r2SCAN run on alpha-quartz SiO2 (#154), Zr–C complex (Zr_Si–C_O), charge +2, C1 symmetry, local vibrational mode: the only one, mainly a stretch of O-C (remark: its lab check passed, but had no case like this) finished: wave number within the harmonic approximation = 1543 1/cm, harmonic wavenumber ν̃ with the defect's carbon-12 atom replaced by carbon-13 = 1506 1/cm, harmonic frequency ω with an O atom 1.27 Å away from the defect's C labeled as ¹⁸O instead of ¹⁶O = 1511 1/cm
r²SCAN+rVV10 run on bare silicon (001) surface with a 2×1 reconstruction, band of the rock of PH2 bonded to Si (one mode per cell) at the reacting site after the step PH3(g) → PH2* + H* (at the two atoms of one dimer (bare Si and bare C)), computational cell 2.4 nm² in area (remark: the product may have lower forms) finished: wave number (harmonic) = 688 1/cm